HISS gives Ga on As's site near the interface of Al2O3 on In0.5Ga0.5As(110) (9.1 Å into the In0.5Ga0.5As from interface 2, the lower (110) face of In0.5Ga0.5As against Al2O3, at a site bonded to 2 Ga + 2 In) (remark: one site in one model; one charge is only metastable; the same calculation in HSE06 missed its lab check) a thermodynamic charge transition level ε(+2/+1) referenced to the In0.5Ga0.5As valence band maximum of -0.18 eV.
r²SCAN gives vacant Ga site near the interface of pseudomorphic In0.5Ga0.5As on InP(001) (8.1 Å from the interface 1 plane, in In0.5Ga0.5As, coordinated to 4 As) (remark: one site in one model; a metastable level in HSE06; a broken-symmetry spin state; the same calculation in HSE06 missed its lab check) a thermodynamic charge transition level ε(-1/-2) referenced to the In0.5Ga0.5As valence band maximum of 0.05 eV.
HISS gives an As vacancy near the interface of pseudomorphic In0.5Al0.5As on In0.5Ga0.5As(001) (9.5 Å into the In0.5Ga0.5As from interface 2, at a site bonded to 2 Ga + 2 In) (remark: one site in one model; one charge is only metastable; not converged with the cell's size; the same calculation in HSE06 missed its lab check) a thermodynamic charge transition level ε(+1/-1) referenced to the In0.5Ga0.5As valence band maximum of 0.97 eV, a thermodynamic charge transition level ε(0/-1) referenced to the In0.5Ga0.5As valence band maximum of 0.95 eV and a thermodynamic charge transition level ε(-1/-2) referenced to the In0.5Ga0.5As valence band maximum of 1.41 eV.